When HfZrH4S4 [C2/m, no. 12] is calculated with BEEF-vdW, the hole eff. mass (directional harmonic avg.) is 0.418 m₀, the G_VRH is 10.81 GPa, the Hill-averaged Young's modulus is 26.91 GPa, the highest Gamma-point phonon wavenumber of the calculated cell is 4413 cm-1 and the Poisson's ratio from the Hill-averaged bulk and shear moduli is 0.245.
When a 2D sheet of PbAt2 [R-3m, no. 166] (1-layer) is calculated with LAK, the hole eff. mass (directional harmonic avg.) is 0.961 m₀.
We ran DFT (r2SCAN) on MgAl2GeO6 [C2/c, no. 15] and found that its hole eff. mass (directional harmonic avg.) is 1.663 m₀.
When Bi2In2GaSbSe9 [Cm, no. 8] is calculated with PBEsol+D3(BJ), the hole eff. mass (directional harmonic avg.) is 0.751 m₀.
We ran rVV10 on a 2D sheet of GeSe [R-3m, no. 166] (4-layer) (remark: doubtful: the gap is so narrow that the bands may be inverted) and found that its hole eff. mass (directional harmonic avg.) is 0.460 m₀.
When Cd2SiGeP3As [P1] is calculated with WC, the hole eff. mass (directional harmonic avg.) is 0.179 m₀.
When K2AuBr5 [C2/m, no. 12] is calculated with DFT (r2SCAN) (remark: doubtful), the hole eff. mass (directional harmonic avg.) is 0.378 m₀.
When YBiO2I2 [P4mm, no. 99] is calculated with BEEF-vdW, the hole eff. mass (directional harmonic avg.) is 0.697 m₀, the G_VRH is 14.57 GPa, the Hill-averaged Young's modulus is 36.34 GPa, the elastic tensor component C11 is 98.05 GPa and the elastic tensor component C12 is 26.98 GPa.